Calculated properties

A pair made of a substitutional W impurity at the Hf site and a substitutional Sr impurity at the Hf site (WHf–SrHf) in HZO in Pc, No. 7 (polar orthorhombic phase, Hf and Zr in alternate (001) planes, charge +1, spin 1/2, about C1 symmetry, nucleus: Sr with 8 O at 2.31 to 3.04 Å, part of the defect, 2.32 Å from the atom with the most spin) was studied in DFT-HSE06 (remark: this charge is never the stable one), where its ⁸⁷Sr quadrupolar coupling constant CQ equals 30.7 MHz, its EFG asymmetry parameter η equals 0.79, its site spin magnetisation (Voronoi-cell integration) equals 0.021 electrons, its atomic s spin population ρs (PAW sphere) equals 0.008 electrons, its local p-channel spin population (PAW-sphere projection) equals 0.013 electrons and its d-orbital spin population in the atom's PAW sphere equals 0.013 electrons.